Calculated properties

| Crystal | Case | Theory | Remark | TS energy relative to separated reactants [eV] | E_a from the adsorbed state [eV] | Reaction energy before product desorption, relative to the separated reactants [eV] | Reaction energy from the separated reactants to the separated products [eV] |
|---|---|---|---|---|---|---|---|
| amorphous Al2O3 surface bearing 7.2 OH groups per nm² | reaction O-H* + MoO2Cl2 → O-MoO2Cl* + HCl at a full inhibitor layer of iodoethane (bound by EtI + H* → C2H5* + HI; 4.5 per nm²), less one molecule per cell,, surface cell area 1.11 nm² | HSE06-D3(BJ)//r2SCAN+rVV10 | not checked against measurements; one patch of a glass that a learned potential made; the slab has a lower form | -0.43 | 0.79 | -0.93 | -0.61 |